First-principles data

When 2H-WS2 (P63/mmc) with Se on 6.25% of the S sites (2.3×10²¹ cm⁻³) (bulk layered crystal, periodic array of neutral dopants, at the undoped r2SCAN+rVV10 lattice, no spin-orbit coupling) is calculated with r2SCAN on r2SCAN+rVV10 geometries (remark: not checked against measurements), the valence-band shift ΔE$_v$ relative to the undoped crystal, aligned at the host cores is 0.001 eV, the VBM spectral weight is 100 %, the Se-projected weight of the valence-band edge is 1.5 %, the doping-induced conduction band edge shift (aligned at the host cores) is -0.025 eV, the retained spectral weight at the conduction band minimum (CBM) is 99 % and the atom-projected weight of Se at the conduction band edge E$_C$ is 3.5 %.